Crystal  Space group  Method  Remark  Formation energy [eV per atom]
cubic Fe13Sn3  Pm-3m  PET-OMat-S (machine-learned potential)  -  0.06
Rb2KYF6  Fm-3m  r2SCAN meta-GGA  -  -3.57
cubic KLi3O12Ta4  Im-3  GGA-PBEsol  -  -2.76
tetragonal Ag3BiGa2Se6  I-4  GGA-PBEsol  -  -0.30
tetragonal Pt2Ta3TiV2  I4mm  HSE06 hybrid DFT  -  -0.48
Nb2ZrSe6  C2/m  rVV10  -  -0.92
cubic InLiPd2  Fm-3m  HSE06 hybrid DFT  -  -0.75
trigonal F2O6P2Pb  P-3  optPBE-vdW  doubtful: it includes the strain energy of another functional's geometry  -2.03
rhombohedral Al2C3Zr5  R-3m  r2SCAN+SOC  doubtful: it includes the strain energy of another functional's geometry  -0.85
CaCe2O4  Fd-3m  GGA-PBEsol  -  -3.14
Fe2Ni  Cmcm  GGA-PBEsol  -  0.02
trigonal Ca2Cl2Te  P-3m1  rev-vdW-DF2  -  -2.22
monoclinic Nb2Se6Ti  C2/m  r2SCAN+D3(BJ)  -  -1.06
Ga2SbAs  Imm2  MACE-MPA-0 (machine-learned potential)  doubtful: a label or description may not fit the structure that was computed  -0.15
Au2HgSiS2Se2  Fmm2  DFT-LDA  -  -0.19
C9Cl5N  P-1  rVV10  -  0.14
orthorhombic In5PRu6  Immm  HSE06 hybrid DFT  doubtful: it includes the strain energy of another functional's geometry  -0.13
Cs2SCl2Br4  I4/mmm  SCAN  -  -1.15
Mn2HgGa  P4/mmm  GGA-PBEsol  -  0.16
tetragonal Pt2Si2Zr  I4/mmm  r2SCAN meta-GGA  -  -0.88
CaHfNb2O8  I-4m2  SCAN+rVV10  doubtful: it includes the strain energy of another functional's geometry  -3.22
C6Al2Cl10N2Se4  P-1  r2SCAN+D3(BJ)  -  -0.60
tetragonal Cd3SeTe2  I-4m2  DFT-LDA  -  -0.29
triclinic Br2I2SeW  P1  r2SCAN+rVV10  -  -0.56